First-principles data

Task: estimate the PBE+D3(BJ) result for Ga₂TeS (P-6m2) (biaxially strained by -0.75% in the (0001) plane).
Answer: lowest optical-branch frequency at the BZ center (negative for an imaginary mode) 21.74 cm⁻¹

Q: What does GW (G0W0 from PBE) give for MgAgAs-type TiPtGe?
A: The computed electronic band gap is 1.23 eV.

Q: What does SevenNet-l3i5 (machine-learned potential) give for HfSn₃Se₈ (Pmmm) (remark: doubtful: it relaxed to a cell whose proportions differ from the given one's by over 8%)?
A: The G_VRH is 10.05 GPa and the VRH-averaged elastic modulus E is 28.10 GPa.

Task: estimate the SevenNet-l3i5 (machine-learned potential) result for Au₄Ag₅Sn₃ (P3m1).
Answer: V/N 19.8 Å³ per atom